Calculated properties

DFT-PBEsol predicts that the Σ5 (310)[001] symmetric tilt grain boundary in bcc Mo (pulled along its normal at 0 K with the lateral lattice held, 26-site bicrystal 3.2 Å across at its narrowest with boundaries 13 Å apart) (remark: not checked against measurements) has a change in the ideal tensile strength from the perfect crystal's (that being pulled the same way in its smallest cell) of -17.3 %.